DFT results

DD-PBE0 on HSE06 geometries gives titanium substituting for gallium next to a missing gallium atom in beta-gallia (#12) (charge +1, spin 1/2, on the Ga site with 4 O at a mean 1.84 Å and the Ga site with 4 O at a mean 1.84 Å, about C2 symmetry, nucleus: Ti with 6 O at 1.86 to 2.05 Å, part of the defect, 3.67 Å from the atom with the most spin) (remark: transition-metal guests' couplings missed their lab check; the ground state is unsure; may be spin-contaminated) a ⁴⁷Ti Fermi contact term a_iso of -4.03 MHz and an A_dip(⁴⁷Ti) (A∥ = A_iso + 2A_dip) of 0.36 MHz.
DD-PBE0 on HSE06 geometries predicts that Tc on Ti's site in tetragonal SrTiO3 (I4/mcm) (charge -1, spin 1, about C2h symmetry, nucleus: Ti with 6 O at 1.92 to 1.99 Å, 3.9 Å from the atom with the most spin, mean of 2 alike) (remark: hardly checked against measurements for such a metal; some of the distortion may be the host's own) has a ⁴⁷Ti Fermi contact term a_iso of 1.34 MHz and an A_dip(⁴⁷Ti) (A∥ = A_iso + 2A_dip) of -0.17 MHz.
r2SCAN on HSE06 geometries predicts that titanium substituting for hafnium next to hydrogen in an interstitial position in ordered Hf0.5Zr0.5O2 (#7) (polar orthorhombic phase, Hf and Zr in alternate (001) planes, charge -2, spin 1/2, about C1 symmetry, nucleus: Ti with 7 O at 2.05 to 2.51 Å, part of the defect and with the most spin) (remark: transition-metal guests' couplings missed their lab check; much of the isotropic part may be the PAW potential's error; the orbital term is left out, and may be large; in a test radical the isotropic part was over 25% off the all-electron value) has a ⁴⁷Ti Fermi contact term a_iso of 25.6 MHz.
r2SCAN on HSE06 geometries predicts that titanium substituting for magnesium next to a missing oxygen atom in periclase (magnesium monoxide) (charge +1, spin 1/2, about C2v symmetry, nucleus: Ti with 5 O at 2.01 to 2.13 Å, part of the defect and with the most spin) (remark: transition-metal guests' couplings missed their lab check; much of the isotropic part may be the PAW potential's error; the orbital term is left out, and may be large; in a test radical the isotropic part was over 25% off the all-electron value) has a ⁴⁷Ti Fermi contact term a_iso of 7.12 MHz.
DFT-HSE06 predicts that titanium substituting for hafnium next to hydrogen in an interstitial position in ferroelectric orthorhombic hafnium dioxide (charge -3, spin 1, about C1 symmetry, nucleus: Ti with 7 O at 2.18 to 2.41 Å, part of the defect and with the most spin) (remark: transition-metal guests' couplings missed their lab check; much of the isotropic part may be the PAW potential's error; the electron may be partly the host's own; the orbital term is left out, and may be large) has a ⁴⁷Ti Fermi contact term a_iso of 41.8 MHz.
DFT-HSE06 gives sulfur substituting for nitrogen next to titanium substituting for aluminum in 2H-aluminium nitride (charge 0, spin 1, about C3v symmetry, nucleus: Ti with 4 N at 2.04 to 2.42 Å and 1 S at 2.35 Å, part of the defect and with the most spin) (remark: transition-metal guests' couplings missed their lab check; much of the isotropic part may be the PAW potential's error; the orbital term is left out, and may be large) a ⁴⁷Ti Fermi contact term a_iso of 30.3 MHz.
r2SCAN on HSE06 geometries predicts that osmium substituting for titanium in rutile (titanium(IV) oxide) (charge +1, spin 3/2, about D2h symmetry, nucleus: Ti with 6 O at 1.89 to 2.01 Å, 3.02 Å from the atom with the most spin, mean of 2 alike) (remark: hardly checked against measurements for such a metal; in a test radical the isotropic part was over 25% off the all-electron value) has a ⁴⁷Ti Fermi contact term a_iso of -3.89 MHz and an A_dip(⁴⁷Ti) (A∥ = A_iso + 2A_dip) of -0.36 MHz.
DD-PBE0 on HSE06 geometries predicts that silicon substituting for zirconium next to titanium substituting for zirconium in monoclinic zirconium oxide (charge -1, spin 1/2, about C1 symmetry, nucleus: Ti with 7 O at 2.01 to 2.37 Å and 1 Si at 2.84 Å, part of the defect and with the most spin) (remark: transition-metal guests' couplings missed their lab check; much of the isotropic part may be the PAW potential's error; the orbital term is left out, and may be large) has a ⁴⁷Ti Fermi contact term a_iso of 43.7 MHz.
PBEsol on HSE06 geometries predicts that a silicon-on-carbon antisite defect next to titanium substituting for silicon in 4H-carborundum (#186) (4H polytype, charge +1, spin 1/2, on the quasi-cubic site of C and the quasi-cubic site of Si, about C3v symmetry, nucleus: Ti with 4 C at 1.97 to 2.16 Å and 4 Si at 2.49 to 2.57 Å, part of the defect, 2.49 Å from the atom with the most spin) (remark: transition-metal guests' couplings missed their lab check; much of the isotropic part may be the PAW potential's error; the orbital term is left out, and may be large) has a ⁴⁷Ti Fermi contact term a_iso of 3.14 MHz.
DFT-HSE06 gives titanium in an interstitial position in alpha-germanium (at the measured lattice, charge +2, spin 1, about C3v symmetry, nucleus: Ti with 10 Ge at 2.57 to 2.93 Å, part of the defect and with the most spin) (remark: transition-metal guests' couplings missed their lab check; much of the isotropic part may be the PAW potential's error; the orbital term is left out, and may be large) a ⁴⁷Ti Fermi contact term a_iso of 22.0 MHz.
PBEsol on HSE06 geometries gives aluminum substituting for silicon next to titanium substituting for hafnium in hafnium(IV) silicate (#141) (charge 0, spin 1/2, about Cs symmetry, nucleus: Ti with 8 O at 1.93 to 2.31 Å, part of the defect, 2.12 Å from the atom with the most spin) (remark: transition-metal guests' couplings missed their lab check) a ⁴⁷Ti Fermi contact term a_iso of 1.59 MHz and an A_dip(⁴⁷Ti) (A∥ = A_iso + 2A_dip) of -0.09 MHz.